{"compound": "PuTl2Cs3O6", "space_group": "C2/m", "method": "DFT (r2SCAN)", "conduction-band density-of-states effective mass [m_e]": 5.7, "effective density of states in the conduction band at 300 K [cm^-3]": 3.4e+20, "ΔE to next CB (same spin) [eV]": 0.07, "opposite-spin CB edge relative to the overall CB minimum [eV]": 0.13, "hole effective mass mh* [m_e]": 2.5, "valence-band density-of-states effective mass [m_e]": 4.2}
{"compound": "BaCaAuZn", "space_group": "Amm2", "method": "DFT (r2SCAN)", "hyperbolic bandwidth [eV]": 0.00, "average interband ε₂ between 800 and 2500 nm": 35}
{"compound": "Ga3Pt7", "space_group": "C2/m", "method": "DFT (r2SCAN)", "average partial charge on platinum by Bader partitioning [e]": -0.42, "average partial charge on gallium by Bader partitioning [e]": 0.97}
{"compound": "Cu2PdNi", "space_group": "Pmmn", "method": "DFT (r2SCAN)", "Ni-3d N(EF) per eV per Ni atom": 1.06, "Pd-4d N(EF) per eV per Pd atom": 0.31, "Cu-3d N(EF) per eV per Cu atom": 0.17}
{"compound": "Y6Ge2AsTe3", "space_group": "C2/m", "method": "r2SCAN+rVV10", "rigidity modulus [GPa]": 46.6, "elastic modulus (E) [GPa]": 114, "ν": 0.23, "mass per unit volume [g/cm^3]": 5.79, "bulk modulus of elasticity [GPa]": 70.0, "AU": 0.69}
{"compound": "Co2BiTlCl8", "space_group": "R-3", "method": "r2SCAN+U+rVV10", "magnetic moment per atom [μB/atom]": 0.0}
{"compound": "ordered AuTe0.5S0.5", "space_group": "Cm", "method": "r2SCAN+rVV10", "electron occupation of the 5d subshell per gold atom": 9.5, "occupied Au 5d band center relative to the Fermi level [eV]": -4.06, "electron occupation of the 5s subshell per tellurium atom": 1.9, "occupied Te 5s band center relative to the Fermi level [eV]": -11.66, "electron occupation of the 5p subshell per tellurium atom": 4.2, "occupied Te 5p band center relative to the Fermi level [eV]": -3.38}
{"compound": "Ga6Rh5", "space_group": "Immm", "method": "DFT (r2SCAN)", "mean Bader basin volume V_Bader of Rh [Å^3]": 16.9, "mean Bader basin volume V_Bader of Ga [Å^3]": 12.2}
{"compound": "K3LaGe2O7", "space_group": "P63/mmc", "method": "DFT (r2SCAN)", "mean Bader basin volume V_Bader of K [Å^3]": 21.1, "mean Bader basin volume V_Bader of La [Å^3]": 18.3, "mean Bader basin volume V_Bader of Ge [Å^3]": 8.1, "mean Bader basin volume V_Bader of O [Å^3]": 18.6}
{"compound": "SrPtO3", "space_group": "Cmcm", "method": "DFT (r2SCAN)", "second-order elastic constant C11 [GPa]": 355, "second-order elastic constant C12 [GPa]": 92.6, "second-order elastic constant C13 [GPa]": 72.3, "second-order elastic constant C22 [GPa]": 215, "second-order elastic constant C23 [GPa]": 134, "second-order elastic constant C33 [GPa]": 312}
{"compound": "LaCaSb4", "space_group": "Cmmm", "method": "r2SCAN+rVV10", "interband imaginary permittivity ε″ at 3 eV": 8.8, "interband imaginary permittivity ε″ at 5 eV": 6.2}
{"compound": "Zr3PtSr4O12", "space_group": "P-1", "method": "DFT (r2SCAN)", "average partial charge on strontium by Bader partitioning [e]": 1.62, "average partial charge on platinum by Bader partitioning [e]": 1.63, "average partial charge on zirconium by Bader partitioning [e]": 2.63, "average partial charge on oxygen by Bader partitioning [e]": -1.34}